Calculated properties

Lu<sub>4</sub>Ni<sub>2</sub>C<sub>5</sub> (Pmm2, #25) by PBE → cell parameter a 3.514 Å, unit cell dimension b 11.39 Å, unit-cell parameter c 3.641 Å
InGa<sub>2</sub>As<sub>3</sub> (P6<sub>3</sub>mc, #186) by GFN1-xTB (tight binding) → volume 25 Å³/atom
In<sub>2</sub>SbCl, two-dimensional (2D) nanosheet by HSE06 → calculated lowest direct band-gap energy E<sub>dir</sub> 1.813 eV
In<sub>7</sub>P<sub>5</sub>As<sub>2</sub> (R3m, #160), +1% biaxial strain in the (0001) plane by SevenNet-0 (machine-learned potential) → strain energy 1.785 meV per atom, average in-plane normal stress (+ tensile, − compressive) 1.003 GPa